MgMnVP2O8F2 (P-1), neutral P vacancy, 30-atom cell; DFT-PBEsol (remark: doubtful: the result may have an error that comes from the set-up or the analysis); largest single-site spin moment (m_max) 2.733 μ_B
RbK2TeH (P4/mmm, No. 123), Bi atom occupying a Te lattice site, 1 of 8 replaced; PBEsol+D3(BJ) (remark: doubtful: differences from other cells or methods may come from unequal k-meshes, smearings or other settings); largest single-site spin moment (m_max) 0.440 μ_B